DFT-PBEsol gives LuNi2Si2 [I4/mmm] (-1% biaxial strain in the (001) plane) a cell volume per atom of 14 Å^3/atom.
rev-vdW-DF2 predicts that FeNbTe4 [P2/m] has a density of 7.171 g/cm3, a mean nearest-neighbor separation of 2.649 angstrom, a lattice parameter a of 6.159 angstrom, a lattice parameter b of 3.656 angstrom, a unit-cell parameter c of 6.779 angstrom and an angle β between the conventional lattice vectors a and c of 90.59 °.
MACE-MPA-0 (machine-learned potential) gives zinc silicon nitride [R3m, rhombohedral] (+0.5% biaxial strain in the (0001) plane) (remark: without LO-TO splitting) a highest-frequency Γ mode without LO–TO splitting of 961 cm^-1.
DFT-PBE gives LaZrTaO6 [P312, trigonal] a cell volume per atom of 15 Å^3/atom.
LDA+U gives TiVO4 [Pnc2, orthorhombic] a maximum local spin moment of 0.993 μ_B.
LDA (VWN) gives Mn3Ge [P6_3/mmc, hexagonal] (remark: doubtful) an electronic density of states near the Fermi level (within about 0.2 eV) of 1.280 states/eV per atom and a spin polarization near the Fermi level of 46.80 %.
SevenNet-l3i5 (machine-learned potential) predicts that In2PAs [Pm, monoclinic] has a G_H of 26.83 GPa, a modulus of elasticity (Hill average) of 68.68 GPa, a ν (Hill average) of 0.280, a calculated Vickers hardness (empirical relation) of 4.051 GPa, a longitudinal acoustic velocity (polycrystalline average) of 4.203 km/s and an isotropic aggregate V_S of 2.323 km/s.
GW (G0W0@LDA) gives 3C-silicon carbide [F-43m, cubic] (+2% biaxial strain in the (001) plane, other dimensions held) a calculated lowest direct band-gap energy E_dir of 5.577 eV. When unstrained SiC (3C, F-43m) is measured, the smallest direct gap is 5.8 eV (X5v-X1c critical point transition, assigned with band calculation, reflectivity).